[B2GP-PLYP-D3(BJ)//ωB97X-D3(BJ)] dissociation of an isolated BCl(NH3) molecule into B(NH3) and Cl⁻ upon capture of a free electron (remark: not checked against measurements): thermodynamic threshold energy at 0 K = 1.33 eV
[B2GP-PLYP-D3(BJ)//ωB97X-D3(BJ)] gas-phase dissociative electron attachment e⁻ + ScCl3(SMe2) → ScCl3⁻ + Me2S (remark: not checked against measurements): thermodynamic threshold energy at 0 K = -0.32 eV
[harmonic transition-state theory on r²SCAN+rVV10//rev-vdW-DF2] reaction Co(EtCp)* + H* → Co* + EtCpH* on Al/Co-terminated CoAl(110), EtCpH: 1-ethylcyclopentadiene (remark: the same calculation in rev-vdW-DF2 missed its lab check on barriers; the energy of spin polarization is rev-vdW-DF2's; the program warned about an electronic state; may be too high, as its change with spin is borrowed; the saddle is only one stage's, and another may be higher; DFT didn't follow the whole path; the slab's lower magnetic state isn't used): log10 of the reverse reaction rate per site in s⁻¹ at unit coverages and 300 °C = 3.2
[HSE06 on r²SCAN+rVV10 geometries] (11-20) 180° domain wall in wurtzite MgTe, armchair inversion domain boundary, +3% biaxial strain perpendicular to the c axis (remark: not checked against measurements; small changes of the gap are unreliable): calculated energy band gap (of a single domain, on the supercell's k-mesh) = 2.95 eV, calculated energy band gap (with the walls, on the supercell's k-mesh) = 2.91 eV, E_VBM − E_VBM(single domain) = 0.04 eV, CBM relative to the single-domain CBM = 0.01 eV
[r2SCAN meta-GGA] rutile TiO2 (P42/mnm), interstitial Ar (remark: the guest may have taken a host atom's site): argon Bader net charge at a total defect charge of +2 = 0.00 e
[ωB97X-D3(BJ)] gas-phase reaction Al(CH3CH(CH3)O)(CH3)2 + Si(O)(OSiH3)3 → Al(CH3CH(CH2)O)(CH3)2 + Si(OH)(OSiH3)3, second reactant: a molecular model of a non-bridging oxygen, which is an Si-O radical; surface modeled: silica: length of the reacting C–H bond in the first reactant = 1.10 angstrom, MBO of the reacting C–H bond in reactant 1 = 0.97, Al Hirshfeld charge (first reactant) = 0.61 e, Hirshfeld partial charge on C at the reaction center of the first reactant = -0.12 e
[rev-vdW-DF2] surface reaction CCN* → C2* + N* on the Si-terminated MnP-type RhSi(011) surface (axes b < a < c) (remark: this method missed its lab check): activation energy (Ea) relative to the adsorbed reactant state = 2.46 eV
[r²SCAN+rVV10] hydroxylated monoclinic HfO2(-111), with 2.3 terminal OH and 2.3 bridging OH per nm², band of the bend of CH bonded to two C (mixed with the skeletal bend at CH bonded to two C; skeletal bend at C bonded to two C and N; the 9th highest in wavenumber of 9 such; one mode per cell) at the reacting site after the step OH* + aniline → NHPh* + H2O, 1.3 nm² cell (remark: the product may have lower forms): relative contribution of the named vibration to the band = 45 %
[r²SCAN with HSE06 band edges] GaP (gallium phosphide), chlorine interstitial (Cl_i), Δμi = 0 for all elements, relative to the elemental phases (remark: a lower state may be missing; not checked against measurements): defect formation energy with EF halfway between the VBM and CBM = 2.42 eV, favoured charge state with the Fermi energy at the middle of the band gap = 1 e
[rev-vdW-DF2 with HSE06 band edges] 2H-Se2W, iodine substitutional on selenium (I_Se), Δμi = 0 for all elements, relative to the elemental phases (remark: not checked against measurements): defect formation energy with EF halfway between the VBM and CBM = 1.86 eV, favoured charge state with the Fermi energy at the middle of the band gap = 1 e
[r²SCAN+rVV10 on r²SCAN geometries] an extra Zn atom in organosilicate glass (SiCOH) with CH2 as a quarter of its bridges, charge +1, Fermi level at mid-gap, mean over cells' lowest sites (remark: not checked against measurements; the glass is a bond-switching model): solution energy relative to bulk Zn = 2.63 eV, solution energy with a gas-phase Zn atom as reference = 0.95 eV
[HSE06 on r²SCAN geometries] amorphous In-Ga oxide (In:Ga = 1:1), In atom (bonded to 6 O; 3.44 Å from the defect) at an O vacancy holding one H (charge +1; as H on metal; the missing O was bonded to 2 In and 2 Ga; nearest metals In at 2.2 Å, Ga at 2.4 Å, Ga at 2.4 Å, In at 2.8 Å and Ga at 3.4 Å) (remark: such values missed their lab check, which had only other elements; a learned potential made the glass): quadrupole coupling constant C_Q of ¹¹⁵In = 191 MHz
[ωB97X-D3(BJ)] bimolecular gas-phase abstraction step CH3 + HfCl4 → CH3Cl + HfCl3: entropy of activation at 298 K with respect to the free reactants (doublet channel, 1 bar standard state) = -117.7 J/(mol K), ZPE correction to the doublet barrier height measured from the isolated reactants = 15.1 kJ/mol
[r²SCAN+rVV10//rev-vdW-DF2] Rh(211) with adsorbed AlCl3 (remark: the same calculation in rev-vdW-DF2 missed its lab check on binding energies; some starts fell apart, so it may be short-lived; the slab's lower magnetic state isn't used): ΔG_ads (harmonic approximation, 200 °C, 10 Pa) = -2.28 eV, ΔG_ads (harmonic approximation, 300 °C, 10 Pa) = -2.03 eV, ΔG_ads (harmonic approximation, 400 °C, 10 Pa) = -1.78 eV
[ωB97M-V//ωB97X-D3(BJ)] dissociative ionization of gaseous GaCl2(PH3) by electron impact to give GaCl2 + PH3⁺ + 2 e⁻ (remark: not checked against measurements): thermodynamic threshold energy at 0 K = 10.25 eV
[optB88-vdW//rev-vdW-DF2] the reaction Ru(tmm)(CO)3* → Ru(CH2C(CH)CH2)(CO)3* + H* on Ru(10-15), tmm: trimethylenemethane (remark: this method puts whole depositions too far uphill): reaction energy with each species adsorbed separately = -0.62 eV
[DFT (PBEsol)] Pca2₁ ZrO2 with 3.12% Mg on cation sites, compensated by vacancies on 1.56% of O sites, (001) epitaxial film, biaxial strain of 0%, alloy modelled by one Zr31MgO63 SQS, spatially uniform switching via a tetragonal structure (remark: not checked against measurements): ferroelectric switching barrier = 32.1 meV per formula unit, energy of the switched state referenced to the as-built state, dopants staying on the same sites = 7.1 meV per formula unit, Ps along c (ΔP/2) = 50.1 μC/cm²
[r²SCAN+rVV10] a-SiO2 with OH coverage of 4.1 nm⁻², N atom (in C6H16N, which has no bond to the surface; bonded to H and 3 C; donating an H bond to O) of reacted NEt3 (turned into C6H16N (with H from the slab, with no bond to the surface)), 0.69 nm⁻² coverage (remark: one small patch, and a learned potential made the glass; the surface is metastable, as it has a lower form; other products may be lower): r(N-H) = 1.08 angstrom, r(N-C) = 1.50 angstrom, d(H···O) of the donated H-bond = 1.58 angstrom, z coordinate relative to the highest non-hydrogen atom of the slab without adsorbate = 0.1 angstrom
[B2GP-PLYP-D3(BJ)//ωB97X-D3(BJ)] gaseous NiOBr, name: bromooxonickel (remark: the doublet is spin-contaminated, so the true gap may differ much): relative electronic energy of the doublet state (quartet = 0) = 0.14 eV
[r²SCAN on r²SCAN+rVV10 geometries] non-crystalline SiOCN with 11 atom % H (represented by Si40O40N18C10H14), reaction Si-C + NH3 → Si-NH2 + H-C of one molecule with one Si-C bond, site-averaged over 3 representative bonds (remark: barely checked against measurements; the glass is a bond-switching model; probably about 0.2 eV too low, to judge by coupled cluster on molecules): energy of the activated complex relative to the free gas and the bare glass = 2.46 eV
[detailed balance with unit sticking on optB88-vdW//rev-vdW-DF2] SiI3OCH(CH2N(CH3)2)(CH3) adsorbed on Si-terminated NiSi2(111) (remark: the same calculation in rev-vdW-DF2 missed its lab check on binding energies): log10 of the rate constant for desorption in s⁻¹ at 200 °C = 4.5, log10 of the rate constant for desorption in s⁻¹ at 300 °C = 7.1, log10 of the rate constant for desorption in s⁻¹ at 400 °C = 8.9
[r²SCAN-D4//PBE0-D3(BJ)] gas-phase reaction W(CF3)Cl5 → WCl5 + CF3 (remark: spin-orbit coupling is treated only roughly): bond-breaking enthalpy at 298 K = 95.6 kJ/mol
[ωB97M-V//ωB97X-D3(BJ)] gas-phase dissociative ionization e⁻ + AlMeCl2 → AlCl2⁺ + CH3 + 2 e⁻ (remark: not checked against measurements): thermodynamic threshold energy at 0 K = 11.40 eV
[HSE06 + Boltzmann transport with a constant mean free path] YNi2P2 (I4/mmm), r2SCAN structure (remark: not checked against measurements): transverse orbital magnetoresistance ratio averaged over three axes for field times mean free path of 100 T nm = 0.52 %, transverse orbital magnetoresistance ratio averaged over three axes for field times mean free path of 1000 T nm = 16 %, orbital Δρ/ρ (B ∥ I, three-axis average, Bℓ = 100 T nm) = 0.40 %, orbital Δρ/ρ (B ∥ I, three-axis average, Bℓ = 1000 T nm) = 11 %
[HSE06 hybrid DFT] monoclinic Ga2O3, copper substitutional on gallium (Cu_Ga), at the Ga site with 6 O neighbors (average distance 2.00 Å), spin moment 3 μB in the +1 charge state and 2 μB in the 0 charge state: (+1/0) level relative to the valence band maximum = 0.32 eV, (+1/0) level's depth below the conduction band minimum = 3.88 eV
[r2SCAN meta-GGA] a-In–Ga–Zn–O with cation ratio In:Ga:Zn = 2:1:1, O atom (bonded to 3 In and 1 Ga; 3.30 Å from the defect) at interstitial H (charge -1; as a hydroxyl; nearest metals Ga at 2.5 Å, Ga at 2.6 Å, In at 2.7 Å, In at 2.7 Å and In at 2.8 Å) (remark: such values missed their lab check; a learned potential made the glass; metals trap two of the electrons, and in HSE06 such forms are almost never as stable as charge +1; includes a lasting rearrangement of the glass): nuclear quadrupole coupling constant C_Q of ¹⁷O = -3.34 MHz, asymmetry parameter η of the electric field gradient tensor = 0.50
[r2SCAN meta-GGA] Cu substituting for Al at the Σ5 (210)[001] symmetric tilt grain boundary in L12 Al3Sc, 0.89 at/nm² of solute (remark: not checked against measurements): segregation energy from the same sort of site in bulk Al3Sc (negative if bound) at the most stable site = -0.63 eV
[RPBE] Σ13 (320)[001] symmetric tilt grain boundary in β-Sn (remark: not checked against measurements; may depend on the cell's size): W_sep = 0.48 J/m^2
[r2SCAN meta-GGA] intermetallic RuAl (Pm-3m), Ar at a vacancy trap on the Ru sublattice, 8 Al and 6 Ru around the argon atom: d_min(Ar-Al) = 2.80 angstrom, d_min(Ar-Ru) = 2.99 angstrom, d(Ar–V_Ru) with the vacancy at the nearest ideal Ru site = 0.00 angstrom
[LC-ωPBE-D3(BJ)/SMD//B3LYP-D4] water-induced Sc–O bond scission in aqueous Sc(OH)F(H2O)-OSc(OH)2(H2O) (a molecular model of Sc2O3), model with 3 extra explicit waters, bond hydrolysis in pure water (remark: this method missed its lab check; the change with temperature is unreliable; the metal has fewer neighbors than in many solids, so may react far more easily than its film; the metal may hold too few waters; ωB97M-V's barriers on metals are below measured ones; forms with a further bridge, which can be much lower, were left out): log10 of the Eyring rate constant per bond (s⁻¹) in pure water at 80 °C = 6.5, log10 of the Eyring rate constant per bond (s⁻¹) in pure water at 160 °C = 7.6
[rev-vdW-DF2//r²SCAN+rVV10] bare TiN(100) slab, reaction [CH3O]* + Ru(EtCp)2 → EtCp* + [CH3O]Ru(EtCp)* (Ru(EtCp)2 = bis(ethylcyclopentadienyl)ruthenium) at a full inhibitor layer of trimethoxy(phenyl)silane (bound by SiPh(OMe)3 → SiC8H11O2* + CH3O*; 1.1 per nm²), less one molecule per cell,, 1.78 nm² of surface per supercell (remark: not checked against measurements; the separated products may be too high): overall energy change of reaction from isolated reactants to isolated products = 2.34 eV
[transition-state theory on rev-vdW-DF2//r²SCAN+rVV10 (no better than guessing on published processes)] clean Cu(111) vs. SiOCH modelled as methylated a-SiO2 with 2.8 Si-CH3/nm² and 1.4 OH/nm², initial uptake of bis(cyclopentadienyl)cobalt after the inhibitor acetic acid (100 Pa; a full layer wherever it stays), 10 Pa precursor partial pressure (remark: this method missed its lab check on sticking probabilities; first steps on ideal surfaces, not a film's selectivity; one patch of a glass that a learned potential made; the slab may have a lower form; this approach missed its lab check on selectivity; uptake on Cu(111) may be too low; uptake on SiOCH is rough): log10(R_Cu(111)/R_SiOCH) for uptake at 350 °C = 9.2